Calculated properties

crystal & symmetry & case & theory & remark & result \\
\hline
InAl3N4 & P3m1 & at 2 GPa & DFT-PBE & - & hole mass (harmonic mean over directions) 0.733 m_e \\
PbZnSe₂ & P3m1, #156 & - & DFT-PBEsol & - & hole mass (harmonic mean over directions) 0.438 m_e \\
ordered Al₀.₂₅Ga₀.₇₅N & P3m1, #156 & -2.25% uniaxial deformation along [112̄0], cell otherwise fixed & DFT-r2SCAN & - & hole mass (harmonic mean over directions) 0.562 m_e; energy relative to the unstrained cell 6.653 meV/atom; uniaxial stress, positive in tension -8.746 GPa \\
SrCaMg4Sb4 & P2/m & - & PBEsol+U & - & hole mass (harmonic mean over directions) 0.201 m_e \\
α-MoO₃ & - & under +5.4% shear between [010] and [100] & rev-vdW-DF2 & - & hole mass (harmonic mean over directions) 1.662 m_e; energy relative to the unstrained cell 4.524 meV/atom; shear stress 2.086 GPa \\
ordered W₀.₅Mo₀.₅Se₁.₇₅Te₀.₂₅ & Pm, #6 & - & SCAN & - & hole mass (harmonic mean over directions) 0.997 m_e \\
HfWO₅ & I4mm, #107 & at 3 gigapascals & DFT-PBE & doubtful & hole mass (harmonic mean over directions) 1.617 m_e \\
ordered Rb₀.₅Li₀.₅TaO₃ & Pmm2, #25 & - & DFT-PBEsol & doubtful & hole mass (harmonic mean over directions) 1.706 m_e \\